Calculated properties

1. TaMoSi2C4 (space group P3m1), W_Mo, 1 of 4 replaced: DFT-r2SCAN D(E) averaged from about 0.4 eV below to about 0.4 eV above EF 0.331 states/eV per atom
2. WMn2 (space group Fd-3m), Fe_Mn, 1 of 16 replaced: DFT-HSE06 D(E) averaged from about 0.4 eV below to about 0.4 eV above EF 0.773 states/eV per atom
3. MgPd2As, slab cut parallel to the (001) plane, thickness: approx. 8 Å, indexing: ordered cell, substitution: In for outermost Mg: DFT-PBEsol average distance from each atom to its closest neighbor 2.535 angstrom, thickness d from the bottommost to the topmost atom 7.364 angstrom, first-neighbor distance from a substitutional site to the film's host atoms 2.758 angstrom
4. MgHfNiZn (space group F-43m), (110) surface, 8.9 Å film: DFT-r2SCAN calculated energy band gap 0.00 eV
5. Fe2Rh4Pt3 (space group C2/m): TM (remark: not the ground state) D(E) averaged from about 0.4 eV below to about 0.4 eV above EF 1.162 states/eV per atom, spin polarization near EF 3.66 %, largest on-site spin moment 3.032 Bohr magnetons
6. HfFeCo4 (space group F-43m), Au_Co, 1 of 16 replaced: DFT-r2SCAN D(E) averaged from about 0.4 eV below to about 0.4 eV above EF 0.920 states/eV per atom, spin polarization near EF -56.29 %, total magnetic moment per cell 34.11 Bohr magnetons, largest on-site spin moment 3.139 Bohr magnetons
7. HgPb4Se4Te (space group I4mm): DFT-PBEsol (remark: doubtful) D(E) averaged from about 0.4 eV below to about 0.4 eV above EF 0.165 states/eV per atom
8. YScRhPt (space group P4mm), (110) face, 4.7 Å thick: HSE12s (remark: doubtful) D(E) averaged from about 0.2 eV below to about 0.2 eV above EF 0.631 states/eV per atom